First-principles data

r2SCAN meta-GGA run on Pd2PtZr (space group P4/mmm, no. 123) finished: density = 12.89 g/cm³, mean distance to the nearest neighbour = 2.818 Å, lattice constant a = 3.985 Å, lattice constant c = 4.048 Å, mean distance from the Zr site to its 12 nearest neighbours = 2.833 Å
r2SCAN+D3(BJ) run on gamma-H4NBr, +1.5% [100] uniaxial strain, lateral dimensions fixed finished: energy relative to the unstrained cell = 0.235 meV/atom, uniaxial stress, positive in tension = 0.449 GPa
HSE06+D3 run on BeS (space group R-3m) finished: highest zone-centre vibration of the computed cell = 699.1 cm⁻¹
BEEF-vdW run on Ca4H6BrCl (space group C2/m, no. 12) finished: bulk modulus = 40 GPa
HSE06 hybrid DFT run on CuAuS (space group Cmcm, no. 63), constrained to the AgCuS lattice finished: calculated smallest direct gap = 1.393 eV
DD-r2SCANH run on AgBa2NaBr6 (space group R3, no. 146), at a pressure of 1 GPa finished: calculated band gap = 5.79 eV
DFT-LDA run on V2NbZrGe2 (space group P4mm, no. 99) finished: density of states within about 0.2 eV of the Fermi level = 0.447 states/eV per atom
MACE-MPA-0+D3(BJ) (machine-learned potential) run on SbAs3O2S4 (space group Cm, no. 8) finished: formation energy = -0.52 eV per atom
AM05 run on ordered Mg0.8Zn0.2O (space group C2/m, no. 12) finished: hole mass (harmonic mean over directions) = 1.216 m_e
DFT-LDA run on LaGa3Al4 (space group P4/mmm) finished: density of states within about 0.2 eV of the Fermi level = 0.408 states/eV per atom
HSE06 hybrid DFT run on Ga3Ru2Y (space group P6/mmm, no. 191) finished: volume = 17.0 Å³ per atom
r2SCAN meta-GGA run on PdRu (space group P-3m1, no. 164) finished: density = 12.11 g/cm³, mean distance to the nearest neighbour = 2.638 Å, lattice constant a = 2.734 Å, lattice constant c = 8.790 Å, mean distance from the Pd site to its 12 nearest neighbours = 2.755 Å
GGA-PBEsol run on GaYCO (space group R-3m, no. 166) finished: lowest optical phonon at the zone centre (negative if imaginary) = 88.10 cm⁻¹, mean electronic relative permittivity = 8.351, long-wavelength refractive index (mean over directions) = 2.890
GGA-PBEsol run on RhKSSe (space group R3m, no. 160) finished: elastic constant C13 = 37.48 GPa, elastic constant C33 = 86.39 GPa, elastic constant C44 = 26.32 GPa, Poisson's ratio (Hill average) = 0.289, longitudinal speed of sound in a polycrystal = 4.596 km/s, transverse speed of sound in a polycrystal = 2.504 km/s
r2SCAN meta-GGA run on CuScCaTe3 (space group P21/m, no. 11) finished: electron effective mass = 0.46 electron masses
GGA-PBEsol run on GaInS2Se (space group Cm, no. 8) finished: formation energy = -0.57 eV per atom
DFT-LDA run on AlRu2Mo (space group P4/mmm, no. 123) finished: volume = 13.5 Å³ per atom
optPBE-vdW run on ordered Ba0.5Sr0.5IrGe3 (space group Amm2, no. 38) finished: formation energy = -0.55 eV per atom
vdW-DF-cx run on B2NP (space group I-42d, no. 122), +2% uniaxial deformation along [100] finished: volume = 8.8 Å³ per atom
r2SCAN meta-GGA run on PtMo2Ti3 (space group P4/mmm, no. 123) finished: density of states within about 0.2 eV of the Fermi level = 0.964 states/eV per atom
MACE-MPA-0 (machine-learned potential) run on CrCu3 (space group Fm-3m) (remark: not the ground state) finished: lowest optical phonon at the zone centre (negative if imaginary) = 148.1 cm⁻¹
RPA@r2SCAN run on AlB4N5 (space group I-4m2, no. 119) finished: formation energy = -1.15 eV per atom
DFT-LDA run on ordered Ge0.25Si0.75 (space group R3m, no. 160), under biaxial strain of -1.6% in the (0001) plane finished: energy relative to the unstrained cell = 6.958 meV/atom, mean in-plane stress, positive in tension = -3.483 GPa
HSE06 hybrid DFT run on ordered YPd2Al0.5Ga1.5 (space group Amm2, no. 38) finished: formation energy = -0.94 eV per atom